DFT results

Compound  Symmetry  Theory  Remark  Energy of mixing from NbAu4 and NbAg4 in the I4/m structure [meV/atom]
NbAg₂Au₂  #8  WC  doubtful: it includes the strain energy of another functional's geometry  -48.48